When the first transition state in the aqueous cleavage of the Si-B bond of SiF3-BH3⁻ (a cluster model of boron-doped silicon) by OH⁻ (3 further explicit waters, etchant at 1 mol/L, associative path; at this point: Si-O forms) is calculated with B3LYP-D4/C-PCM (remark: continuum solvation is poor at so high a charge), the d(Si–B) for the bond to the leaving group is 1.975 Å, the imag. freq. (abs. value) is 100 cm⁻¹, the length of the forming Si–O bond is 2.714 Å and the ∠(incoming group···central atom–leaving group) is 86 °.